When monoclinic Sr(OH)F (strontium hydroxyfluoride) (Cm) is calculated with r2SCAN+rVV10, the calculated band gap is 5.87 eV.
We ran HSE06 hybrid DFT on rhombohedral CrI6Sc (R3) and found that its calculated lowest direct bandgap is 2.19 eV.
We ran r2SCANh on Li4Cu2Se3 (P-3m1) and found that its formation energy per atom is -1.02 eV per atom.
We ran DFT (PBE) on ilmenite-type manganese metastannate (R-3) and found that its formation energy per atom is -1.48 eV per atom.
We ran DFT (PBE) on Suzuki-type Cl8Li6V and found that its ρ is 2.27 g/cm^3, its energy above the lowest-energy combination of other phases is 23 meV/atom and its cohesive energy of the solid is 3.49 eV per atom. When it is measured, the density is 2.28 g/cm³ (powder).
When monoclinic Al2O7Ti2 (C2/m) is calculated with r2SCAN meta-GGA, the volume is 10.5 Å³ per atom.
When Gd2CO (I41/amd) is calculated with r2SCAN meta-GGA, the net spin moment is 3.50 μB/atom.
When tetragonal Br6Cs2CuIn (P4/mmm) is calculated with HSEsol, the formation energy per atom is -1.25 eV per atom.
When tetragonal CoO (cobalt(II) oxide) (P4_2/mnm) is calculated with r2SCAN+U, the ρ is 4.97 g/cm^3 and the energy above the lowest-energy combination of other phases is 37 meV/atom. When CoO (rocksalt, Fm-3m) is measured, the density is 6.5 g/cm³.
We ran r2SCAN0 on rhombohedral CsPF6 (cesium hexafluorophosphate) (R-3) and found that its formation energy per atom is -3.14 eV per atom. Measurements on CsPF6 (Fm-3m) find a formation enthalpy of -2379 kJ/mol (298 K).
We ran DFT (PBE) on trigonal AgSbSc2Te2 (P3m1) and found that its formation energy per atom is -0.77 eV per atom.
When monoclinic Ag3Mg2 (C2/m) is calculated with r2SCAN meta-GGA, the formation energy per atom is -0.14 eV per atom.
We ran r2SCAN+U on triclinic BrFeI5Th (P1) and found that its ρ is 4.90 g/cm^3 and its energy above the lowest-energy combination of other phases is 18 meV/atom.
We ran HSEsol on KNaCdTe2 (P3m1) and found that its calculated band gap is 1.38 eV.
We ran r2SCAN meta-GGA on tetragonal CaMnO4 (I4_1/a) and found that its net spin moment is 0.17 μB/atom.
When monoclinic CoScSi2Zr (C2/m) is calculated with r2SCAN meta-GGA (remark: the magnetic order is undecided), the net spin moment is 0.24 μB/atom.
When cubic Laves phase lanthanum dialuminide is calculated with DFT (PBE), the net spin moment is 0.00 μB/atom.
When TiBeB (Pnma) is calculated with DFT (PBE), the bulk modulus B0 is 180 GPa.
When In(OH)3 (Cc) is calculated with r2SCAN+rVV10, the energy above the lowest-energy combination of other phases is 16 meV/atom.
We ran r2SCAN meta-GGA on rhombohedral CaMg4O5 (R-3m) and found that its ρ is 3.56 g/cm^3 and its cohesive energy of the solid is 5.27 eV per atom.
We ran r2SCAN meta-GGA on hexagonal CaCdPb (P-62m) and found that its formation energy per atom is -0.51 eV per atom.
We ran r2SCAN meta-GGA on tetragonal Cu2F7Rb (P4/nbm) and found that its site magnetic moment (max.) is 1.10 Bohr magnetons, its magnetic polarization J is 0.00 T and its lowest energy among non-FM spin configurations, referenced to FM is -262 meV per magnetic atom.
We ran DFT (PBE) on orthorhombic Al3Si4TiZr2 (Cmmm) and found that its formation energy per atom is -0.56 eV per atom.
We ran DFT (PBEsol) on orthorhombic LiBO2 (lithium metaborate) (Cmc2_1) and found that its net spin moment is 0.00 μB/atom.
When trigonal yttrium oxysulfide is calculated with HSE06 hybrid DFT, the calculated lowest direct bandgap is 4.39 eV.
When trigonal GeSbTe (P3m1) is calculated with HSE06 hybrid DFT, the calculated band gap is 0.24 eV.
We ran r2SCAN meta-GGA on hexagonal Au3Ca7 (P6_3mc) and found that its ρ is 4.64 g/cm^3, its energy above the lowest-energy combination of other phases is 2 meV/atom, its cohesive energy of the solid is 3.08 eV per atom and its DOS(EF) is 0.64 per eV per atom.
When monoclinic Au2Cl6Re (P2_1/m) is calculated with r2SCAN+rVV10, the ρ is 5.62 g/cm^3, the energy above the lowest-energy combination of other phases is 70 meV/atom, the cohesive energy of the solid is 3.18 eV per atom and the DOS(EF) is 0.22 per eV per atom.
When Cu2MgSnSe4 (I-42m) is calculated with r2SCAN meta-GGA, the bulk modulus B0 is 59 GPa.
We ran r2SCAN meta-GGA on hexagonal LiN2Re (P6_3/mmc) and found that its calculated band gap is 0.36 eV.
When monoclinic AgCl4I (C2/c) is calculated with DFT (PBE), the calculated band gap is 1.74 eV.
When monoclinic I5NSr4 (C2/m) is calculated with HSE06 hybrid DFT, the calculated band gap is 3.11 eV.